Computed values

| Formula | Symmetry | Theory | Remark | Energy relative to the composition-weighted average of ZrAu₂CuZn₂ and HfAu₂CuZn₂ in their P-3m1 forms [meV per atom] |
|---|---|---|---|---|
| ordered Hf₀.₅Zr₀.₅Au₂CuZn₂ | C2/m, no. 12 | r²SCAN | doubtful: the cell and its end members may not have kept one structure | 0.308 |